Computed values

ferroelectric orthorhombic HfO2, Sc_{Hf}-Ti_{Hf} complex, charge 0, spin 1/2, about C1 symmetry, nucleus: Hf with 7 O at 2.02 to 2.30 Å, 2.3 Å from the atom with the most spin | PBEsol on HSE06 geometries (remark: hardly checked against measurements for such a metal; a lower, rearranged state exists; the electron may be partly the host's own; the isotropic part lacks core polarization) | isotropic ¹⁷⁷Hf hyperfine coupling a: -10.7 MHz | axial ¹⁷⁷Hf hyperfine coupling b (A∥ = a + 2b): -0.34 MHz